Calculated properties

Calculations on the (211) surface of magnesium iron gallium oxide (MgFeGaO₄) [Imma] with r2SCAN+U (remark: may be polar) yield a surface energy of 1.57 J/m2.
With DFT-HSE06, we obtain for sodium calcium aluminum arsenide (Na₃Ca₃AlAs₄) [P6₃mc] a net magnetic moment of 0.00 μB/atom.
With DFT-r2SCAN, we obtain for LiAsTeO₆ [R3] a calculated band gap of 2.11 eV.
With DFT-r2SCAN, we obtain for intermetallic CeCuIn [P-62m] a volume of 22.7 Å³/atom.
With DFT-r2SCAN, we obtain for intermetallic Mn₁₅Co₄Ga [P4/mmm] a net magnetic moment of 1.16 μB/atom.
Calculations on CaSc2F8 [I-42m] with DFT-HSE06 yield a calculated band gap of 9.03 eV.
With r2SCAN+rVV10, we obtain for chalcopyrite ZnSiAs₂ a calculated least direct gap of 1.36 eV. Measurements on it find a smallest direct gap of 2.12 eV (chalcopyrite, 300 K, A transition, pseudodirect material).
With DFT-r2SCAN, we obtain for the intermetallic Ti₂MnFe₃(20-21) surface [P6₃/mmc] a surface energy of 2.53 J/m2.